Computed values

Cu/Re interface | r²SCAN | interfacial energy: 1.16 J/m^2 | ideal work of separation: 3.17 J/m^2
Pb on AlGaAs2(001) | r²SCAN | interfacial energy: 0.590 J/m^2
Y on InGaP2(001) | r²SCAN | interfacial energy: -3.62 J/m^2
NiSi$_{2}$/Si(111) Schottky contact | r²SCAN | interfacial energy: 0.350 J/m^2
PtSi/CdS(10$\bar{1}$0) Schottky contact | r²SCAN | interfacial energy: 0.852 J/m^2
Tb/ZnTe(001) Schottky contact | r²SCAN | interfacial energy: -2.04 J/m^2
LaSi/InGaP$_{2}$(110) Schottky contact | r²SCAN | interfacial energy: -1.27 J/m^2
Ca on ZnSe(110) | r²SCAN | interfacial energy: -4.57 J/m^2
Lu/GaP(110) Schottky contact | r²SCAN | interfacial energy: -2.74 J/m^2
YSi/AlP(001) Schottky contact | r²SCAN | interfacial energy: 0.0540 J/m^2
Au/ZnTe(110) Schottky contact | r²SCAN | interfacial energy: 0.689 J/m^2
Ho/AlGaSb$_{2}$(110) Schottky contact | r²SCAN | interfacial energy: -2.10 J/m^2